Calculated properties

tetragonal NiCo2In3 (P4/mmm) | r2SCAN (remark: doubtful) | bulk elastic modulus: 130 GPa
Si2CGe (Pmn21), +1.2% uniaxial strain along [010] | LDA | electronic density of states near the Fermi level (within about 0.2 eV): 0.161 states/eV per atom | strain energy per atom: 1.574 meV/atom | uniaxial stress σ (positive in tension): 2.726 GPa